First-principles data

Task: estimate the r2SCAN+rVV10 result for P-4m2 CdZnTe2(112) [zincblende (110)] on P-4m2 InGaSb2(112) [zincblende (110)], fit 2 (remark: not checked against measurements).
Answer: VBO (film relative to the substrate) -0.66 eV and CBO (film relative to the substrate) 0.60 eV